formula & symmetry & theory & result \\
\hline
Ba$_{3}$GaTe$_{4}$Br & #140 & DFT-PBEsol & volume 34 Å³/atom \\
ordered Ta$_{1.5}$Nb$_{0.5}$Si (001) & #65 & DFT-PBEsol & surface energy 3.0 J/m2 \\